compound & space group & system & theory & remark & result \\
\hline
cubic CuSnSb & F-43m & - & DFT (PBEsol) & - & lowest zone-center optical phonon frequency (negative if imaginary) 91.86 cm⁻¹ \\
triclinic Ca4In8O15N & P1 & - & DFT (r2SCAN) & - & max. atomic spin moment m_s 0.522 Bohr magnetons \\
monoclinic LaTaO4 & - & - & hybrid DFT (HSE06) & - & calculated largest gap near E_F 4.978 eV; calculated energy gap between occupied and unoccupied states 4.978 eV \\
(10-10) trigonal NbWMn4 surface & P-3m1 & 8.1 Å film & DFT (PBEsol) & - & total magnetic moment per atom 0.37 μ_B/atom \\
(100) MoSi2-type Au2Al surface & - & 11.7 Å film & DFT (PBEsol) & - & surface energy 1.40 J/m2 \\
UWO4F4 & - & freestanding sheet & SevenNet-0 (machine-learned potential) & doubtful: the cell and its end members may not have kept one structure & enthalpy of mixing from the two-dimensional end members UO2F2 and WO2F2 of the same structure type -40.85 meV per atom \\
B20 NiSi & - & germanium-on-silicon substitution, 1 in 16 & r²SCAN-L & doubtful: it includes the strain energy of another functional's geometry & substitutional energy 0.57 eV \\
Ni5GaSe2 & - & neutral selenium on the gallium site in a sheet, 32-atom cell & DFT (r2SCAN) & - & thickness between the outermost atoms 6.496 Å; mean outward relaxation of the nearest neighbours around the defect 0.020 Å; largest atomic shift in the host crystal 0.052 Å \\
(010) monoclinic CdHgZnSe3 surface & Cm & 10.5 Å film & hybrid DFT (HSE06) & - & ⟨d_NN⟩ 2.504 Å; height difference between the highest and lowest nuclei in the film 8.949 Å; smallest interatomic separation 2.396 Å \\
(100) orthorhombic Ta5Pd surface & Cmmm & 9.2 Å film & DFT (r2SCAN) & - & ⟨d_NN⟩ 2.762 Å; height difference between the highest and lowest nuclei in the film 6.933 Å; smallest interatomic separation 2.681 Å \\
orthorhombic ordered CdS0.25Se0.25Te0.5 & Amm2 & iodine-on-selenium substitution, 1 in 4 & DFT (r2SCAN) & - & lattice parameter a 4.506 Å; length of lattice vector b 8.998 Å; c-axis length 12.57 Å; average of the 4 shortest interatomic distances from the doping site 3.074 Å; relative variation of the volume per atom 2.868 % \\
InGaAl2O6 & C2/c & (100) surface, 8.0 Å film & hybrid DFT (HSE06) & - & calculated direct gap E_g,dir 3.808 eV \\